wurtzite MgSe (space group P63mc), -2.4% biaxial strain in the (10-10) plane; evGW0@PBEsol; calculated bandgap 4.26 eV; vs observed: unstrained MgSe (zincblende, F-43m): band gap 4.0 eV